Computed values

We ran r2SCAN on ZnAl3 (P4/mmm) and found that its volume is 15.6 Å³/atom.